Simulation summary

[LAK on r2SCAN geometries] amorphous InGaZnO_x (In/Ga/Zn molar ratio 1/2/1), Ga atom (neighbours O at 1.97, 1.97, 2.00 and 2.16 Å; nearest metal Zn at 2.93 Å; 1.99 Å from the defect) with the most spin in its sphere at an O vacancy holding one H (charge 0; as H on metal; the missing O was bonded to 1 In, 1 Ga and 1 Zn; nearest metals Zn at 1.7 Å, Ga at 2.0 Å, In at 2.6 Å, Ga at 3.1 Å and Ga at 3.3 Å) (remark: a learned potential made the glass; it may ionize in a larger cell; this form is never the stable one in HSE06): local s spin magnetization inside the PAW sphere = 0.168 electrons, on-site p spin magnetisation within the PAW radius = 0.102 electrons, spin-up minus spin-down d occupation in the atom's PAW sphere = 0.000 electrons
[ωB97M-V/SMD//B3LYP-D4] reaction of the HF2⁻ anion with ScF2(H2O)–NHSc(OH)2(H2O) (model compound for ScN) that cleaves the Sc–N linkage in water, plus 3 explicit H2O, etchant conc. 1 M, route beginning with attachment of the incoming group to the metal (remark: this method missed its lab check; includes the metal's uptake of water; the metal may hold too few waters; forms with a further bridge, which can be much lower, were left out): ΔE_elec of the reactant complex vs. separated reactants = -174.2 kJ/mol, relative electronic energy of TS1 (Sc–F bond forming, separated reactants = 0) = -157.2 kJ/mol, electronic energy of INT1 (scissile bond intact, new group other than water bound to the metal) relative to the isolated reactants = -214.6 kJ/mol, electronic energy of TS2 (Sc–F bond formation) relative to separated reactants = -187.7 kJ/mol, ΔE_elec (separated reactants → Int2, bond intact, new metal-bound group other than H2O) = -233.9 kJ/mol, electronic energy at the third saddle point (breaking Sc···N bond, transfer of H) with the separated reactants taken as zero = -185.0 kJ/mol
[r2SCAN+rVV10] bare (110) surface of rutile TiO2, band of the symmetric Mo-O stretch of O bonded to Mo and two Ti (mixed with the Mo-O stretch of O bonded to Mo and Ti; one mode per cell) at the reacting site after the step MoO2Cl2 → MoO2Cl* + Cl*, computational cell 1.1 nm² in area (remark: the product may have lower forms): avg. bond length (stretching bonds) = 1.909 Å, Cartesian interatomic force constant along the bond = 12.0 eV/Å²
[BEEF-vdW on rev-vdW-DF2 geometries] bare tetragonal SrTiO3(001), TiO2-ended, ordered monolayer of the carboxylic acid C11H5F17O2 (R-COOH → RCOO* + H*, R = 1H,1H,2H,2H-perfluorodecyl, H* on a surface anion), 3.3 molecules per nm², 1 per cell (remark: this kind of calculation missed its lab check; such changes were mostly too negative): work function shift relative to the uncoated surface, from the vacuum potential step in the absence of band bending = 0.95 eV
[DFT (PBEsol)] bixbyite Y2O3, interstitial Ru diffusion, path: the lowest for long-range travel, charge +1 (remark: a change of spin could lower the barrier; not checked against measurements): E_m = 2.41 eV, pressure derivative of the migration barrier, dE_m/dP = 4.0 Å3
[hybrid DFT (HSE06)] O vacancy with added N near the Al2O3/Al0.25Ga0.75N(0001) interface, Al2O3/Al0.25Ga0.75N interface #2 (N-polar, (000-1)), 1.1 Å on the amorphous Al2O3 side (remark: one site in one model): net spin magnetic moment in charge state -1 = 0.00 Bohr magnetons, distance from the N atom to its nearest bonded neighbor, Al, in the -1 charge state = 1.754 Å, q_IAO(N), charge state -1 = -1.16 e
[r2SCAN on r2SCAN+rVV10 geometries] glassy La2Si2O7, reaction Si-O + HF → Si-F + H-O of one molecule with one Si-O bond, attack at Si 4-fold coordinated by O, leaving O linked to 1 Si and 2 La at 96° and 108° to the reacting bond, one 1.64 Å bond chosen for low product energy (remark: barely checked against measurements; a learned potential made the glass; other bonds change too; probably about 0.2 eV too low, to judge by coupled cluster on molecules; the search is unsure in glasses with a metal; the highest of 2 saddles; a higher saddle may lie on the way): ΔE‡ (relative to the separated gas molecule and glass) = 0.44 eV
[HISS] w-AlN, substitutional Sr impurity at the Al site, μ_tot(q = 0) = 1 μB, μ_tot(q = -1) = 0 μB (remark: this method missed its lab check): acceptor ionization energy (0/−1) = 1.75 eV, charge-state transition level (0/−1) under the CBM = 4.87 eV
[hybrid DFT (HSE06)] a Si dangling bond (backed by two Si and one Ge) with added SH near the interface of SiO2 on Si0.5Ge0.5(001) strained to Si, 0.8 Å into the Si0.5Ge0.5 from interface 2 (remark: one site in one model; shallow levels aren't counted; a lower structure may be missing; its depth differs with its charge): stable charge state q for E_F anywhere in the Si0.5Ge0.5 band gap = 0.00 e
[binary-encounter-Bethe (BEB) theory on Hartree-Fock orbitals with an ωB97M-V threshold] gaseous ZnMeEt, name: ethyl(methyl)zinc (remark: this method missed its lab check): maximum total electron ionization cross section σ_max = 11.7 Å²
[HSE06 on r2SCAN geometries] amorphous InGaZnO_x (In/Ga/Zn molar ratio 1/1/4), O atom (bonded to 2 Ga and 1 Zn; 3.13 Å from the defect) at interstitial H (charge -1; as a hydroxyl; nearest metals Zn at 2.4 Å, Ga at 2.6 Å, Zn at 2.6 Å, Ga at 2.7 Å and Zn at 2.8 Å) (remark: such values missed their lab check; a learned potential made the glass; the structure isn't a minimum in HSE06; it may ionize in a larger cell; metals trap two of the electrons, and in HSE06 such forms are almost never as stable as charge +1; includes a lasting rearrangement of the glass): ¹⁷O quadrupolar coupling constant C_Q = 6.20 MHz
[HSE06 on r2SCAN geometries] amorphous InGaZnO_x (In/Ga/Zn molar ratio 3/1/1), hydroxyl's O at interstitial H (charge -1; with two electrons trapped on metals) (remark: such values missed their lab check; a learned potential made the glass; most sites may ionize in a larger cell; some sites aren't minima in HSE06; most sites include a lasting rearrangement of the glass; most sites are probably less stable than at charge +1): 33-site mean of the magnitude of C_Q = eQV_zz/h for O-17 = 5.52 MHz, ¹⁷O NMR quadrupolar coupling magnitude abs(C_Q), lowest of 33 sites = 2.89 MHz, largest absolute ¹⁷O quadrupole coupling constant C_Q among 33 sites = 7.64 MHz, 1σ dispersion in the magnitude of C_Q (e²qQ/h) for ¹⁷O over 33 sites = 1.25 MHz, magnitude of the ¹⁷O quadrupole coupling constant C_Q (e²qQ/h), mean of 9 sites bonded to 2 In = 5.92 MHz, ¹⁷O NMR quadrupolar coupling magnitude abs(C_Q), averaged over the 10 sites with 2 O–In and 1 O–Zn bonds each = 5.37 MHz